Calculated properties

Task: estimate the r2SCAN, of the electrons alone, at long wavelengths result for alpha-zirconium nitride chloride (No. 59).
Answer: birefringence 0.536 and refr. index 2.237

Task: estimate the r2SCAN, of the electrons alone, at long wavelengths result for NaCuTe (No. 129).
Answer: birefringence 0.275 and refr. index 2.738

Task: estimate the HSE06, of the electrons alone, at long wavelengths result for BaS2O3 (No. 62).
Answer: birefringence 0.043 and refr. index 1.771

When KN3 (I4/mcm) is measured, the size of the birefringence is 0.14 (at 589 nm, approximate value).
Task: estimate the r2SCAN, of the electrons alone, at long wavelengths result for potassium azide (No. 166).
Answer: birefringence 0.367 and refr. index 1.476

Task: estimate the r2SCAN, of the electrons alone result for Sr2ICl3 (Pn-3m).
Answer: birefringence 0.000 and refr. index 1.734

Task: estimate the r2SCAN, of the electrons alone result for CaB2O4 (C2).
Answer: birefringence 0.147 and refr. index 1.661

Q: What does HSE06, of the electrons alone, at long wavelengths give for NaIn(CO3)2 (No. 148)?
A: The birefringence is 0.227 and the refr. index is 1.625.

Task: estimate the r2SCAN, of the electrons alone result for bismuth disulfide (No. 12).
Answer: birefringence 0.604 and refr. index 3.460

Task: estimate the r2SCAN, of the electrons alone, at long wavelengths result for LiBiSn2Te4 (C2/m).
Answer: birefringence 1.025 and refr. index 5.744

Q: What does r2SCAN, of the electrons alone, at long wavelengths give for caesium oxide (No. 164)?
A: The birefringence is 0.087 and the refr. index is 2.022.

As measured, ZnTe (cubic, F-43m) has a refractive index of 2.99 (at 633 nm).
Q: What does r2SCAN, of the electrons alone, at long wavelengths give for zinc telluride (No. 181)?
A: The birefringence is 0.383 and the refr. index is 3.296.

Task: estimate the r2SCAN, of the electrons alone, at long wavelengths result for ZnGeTe2 (P3m1).
Answer: birefringence 0.467 and refr. index 3.781